First-principles data

hexagonal Ca₂Zn₂GeSi [No. 187] by r²SCAN → volume-normalised absorption cross-section of a small spherical particle in water over 400–700 nm 16 μm²/μm³, volume-normalised absorption cross-section of a small spherical particle in water over 700–1350 nm 2.2 μm²/μm³
cubic Sc₆Ir₇Ga₁₆ [No. 225] by r²SCAN → volume-normalised absorption cross-section of a small spherical particle in water over 400–700 nm 19 μm²/μm³, volume-normalised absorption cross-section of a small spherical particle in water over 700–1350 nm 5.6 μm²/μm³